In₄Al₃PAs₆ [#160], neutral point defect Inᵢ, periodic cell with 42 atoms; HSE (remark: doubtful); calculated widest gap near the Fermi level 0.736 eV